Computed values

Formula; Symmetry; Theory; Remark; ω_max(Γ) [1/cm]
RaNiBr6; R-3m; PET-MAD-S 1.6 (machine-learned potential); without LO-TO splitting; 261
tungsten diarsenide; C2/m; PBEsol; without LO-TO splitting; 296
Ag10CoNi; I4/mmm; PBEsol; without LO-TO splitting; 217
AlSiS; R-3m; r²SCAN+rVV10; without LO-TO splitting; 526